Computed values

compound, symmetry, method, result
CdNi, "Fd-3m, No. 227", r2SCAN meta-GGA, CIELAB lightness 82; CIELAB a* 3; CIELAB yellow-blue coordinate b* 4; chroma in the CIE L*a*b* colour space 5
MgAgYTe3, "P2_1/m, No. 11", r2SCAN+rVV10, electric field gradient Vzz at Ag 2.29 ×10²¹ V/m²; EFG asymmetry (Ag) 0.52; electric field gradient Vzz at Y -4.17 ×10²¹ V/m²; EFG asymmetry (Y) 0.18; electric field gradient Vzz at Mg -0.44 ×10²¹ V/m²; EFG asymmetry (Mg) 0.29
Zr6Hf2Mg, "P-6m2, No. 187", r2SCAN meta-GGA, electric field gradient Vzz at Mg -2.28 ×10²¹ V/m²; EFG asymmetry (Mg) 0.00; absolute value of the nuclear quadrupole coupling constant of magnesium 11.0 MHz; highest zero-field quadrupole resonance frequency of the Mg nuclei 3.29 MHz; electric field gradient Vzz at Hf 12.2 ×10²¹ V/m²; EFG asymmetry (Hf) 0.00
VNbSe4, "P2/m, No. 10", r2SCAN+rVV10, d ln μ/d ln V of the magnetic moment μ 0.44; bulk modulus −V(∂P/∂V) 32.8 GPa
C14H10O2N4, "P-1, No. 2", r2SCAN+rVV10, formation energy per atom -0.04 eV per atom
PuNi3-type Ir3Nd, -, r2SCAN meta-GGA, CIELAB lightness 83; CIELAB a* 2; CIELAB yellow-blue coordinate b* 2; chroma in the CIE L*a*b* colour space 2
Sn2HgAs2, "R-3m, No. 166", r2SCAN+rVV10, mean atomic volume 25.4 Å3/atom
CaCO3, Pnma, r2SCAN meta-GGA, density of states effective mass for electrons 1.4 m_e; effective conduction band density of states (300 K) 4e+19 per cm³; CB1–CB2 separation 0.43 eV; hole effective mass mp* 3.5 m_e; valence-band density-of-states effective mass 5.0 m_e; effective density of states in the valence band at 300 K 2.8e+20 per cm³
W2ZrBa2N6, "R-3m, No. 166", r2SCAN meta-GGA, electric field gradient Vzz at Ba 8.89 ×10²¹ V/m²; EFG asymmetry (Ba) 0.00; absolute value of the nuclear quadrupole coupling constant of barium 50.7 MHz; highest zero-field quadrupole resonance frequency of the Ba nuclei 25.4 MHz; electric field gradient Vzz at Zr -3.79 ×10²¹ V/m²; EFG asymmetry (Zr) 0.00
Tl3Y2NpS6, C2/m, r2SCAN+rVV10 shifted to the HSE06 gap, theoretical absorption edge offset above Eg 0.09 eV; direct-transition absorption onset at α = 10 × 10⁴ cm⁻¹ 2.58 eV; direct optical absorption coefficient α at λ = 589 nm 0.00 per μm; maximum theoretical PV efficiency for a 0.5-micrometer-thick absorber (direct absorption only) 13.6 %
bismuth telluride (Bi2Te3), "P-3m1, No. 164", r2SCAN+rVV10, elastic tensor component C11 61.0 GPa; elastic tensor component C12 20.8 GPa; elastic tensor component C13 15.9 GPa; elastic tensor component C33 36.8 GPa; elastic tensor component C44 10.1 GPa; elastic tensor component C14 -1.1 GPa
CsScPo2, P63/mmc, r2SCAN+rVV10 shifted to the HSE06 gap, n(E ⊥ c) at 589 nm 3.77; nc(589 nm) 3.20